DFT results

Ag2InBS4 in I-4 was studied in evGW0@PBEsol, where its calculated band gap equals 1.92 eV.

Ba2SrY in Pmmm was studied in DFT (LDA) (remark: without LO-TO splitting), where its highest zone-center phonon frequency equals 113 cm⁻¹.

ZrMnZn4 in F-43m was studied in DFT-PBEsol, where its formation energy equals -0.14 eV per atom.

Within DFT (r2SCAN), PdIn2 in Fm-3m is found to have a volume of 21.8 Å³ per atom.